DFT results

bare Ru(0001) surface, reaction MoCl5 → MoCl5* (between the inhibitors) at a full inhibitor layer of butanethiol (bound by BuSH → C4H9S* + ½ H2; 5.7 per nm²), less one molecule per cell,, 1.57 nm² cell, gas at 10 Pa by transition-state theory on r2SCAN+rVV10 (remark: not checked against measurements; from a constrained structure, not a true saddle; the adsorbed precursor is ionized, so this holds only at about one per cell; the inhibitors move aside, over an unknown barrier; the top may be a constrained point on the way into the layer; with estimated vibrations) -> Arrhenius activation energy of the reaction from the adsorbed state (400 °C) 0.40 eV, log10 of the prefactor of the reaction from the adsorbed state in s⁻¹ (400 °C) 12.2, log10 of the rate constant of the reaction from the adsorbed state in s⁻¹ (400 °C) 9.2
F on O's site in amorphous In-Ga-Zn oxide (In:Ga:Zn = 1:3:6), at an O site originally bonded to Ga at 1.87 Å, Ga at 1.92 Å, Zn at 2.02 Å, In at 2.42 Å, Fermi level at the conduction band minimum, against ½F2 and ½O2 by DFT-HSE06 (remark: a learned potential made the glass; not checked against measurements; one site in one model; may include the glass's own relaxation) -> formation energy (charge +1) -0.20 eV
α-cristobalite SiO2(101) with 4.9 single silanols per nm², reaction O-SiMe3* + O → O-SiMe2(CH2)* + OH (hydrogen abstraction by a radical; following O-H* + SiMe3(NMe2) → O-SiMe3* + HNMe2; the grafted Si is bonded to one O of the surface), 1.63 nm² cell by ωB97M-V//r2SCAN+rVV10 (remark: not checked against measurements) -> adsorption energy before reaction (negative if bound) 0.02 eV, reaction energy (from the separated reactants to the separated products) 0.05 eV, reaction energy (from the separated reactants to the separated products, at the best site found) 0.00 eV, reaction energy (from the separated reactants to the adsorbed products, before desorption) -0.09 eV, desorption energy of the gaseous product 0.13 eV
non-crystalline Al2O3 with 7.2 surface OH groups per square nanometer, reaction [C4H4N]* + MoCl5 → Cl* + [C4H4N]MoCl4 at a full inhibitor layer of pyrrole (bound by pyrrole + OH* → C4H4N* + H2O; 2.7 per nm²), less one molecule per cell,, 1.11 nm² cell, gas at 10 Pa by transition-state theory on HSE06-D3(BJ)//r2SCAN+rVV10 (remark: not checked against measurements; in the adsorbed product the ligand only bridges to the surface; one patch of a glass that a learned potential made; the slab has a lower form; with estimated vibrations) -> Arrhenius activation energy of desorption of the gaseous product (400 °C) 1.05 eV, log10 of the rate constant of desorption of the gaseous product in s⁻¹ (400 °C) 10.6